First-principles data

* CO/ZrN(100) adsorption system with a bare substrate, associative (non-dissociative) adsorption at 0.73 nm⁻²: RPBE (remark: the program warned about an electronic state) shortest bond from adsorbate C to surface Zr 2.31 Å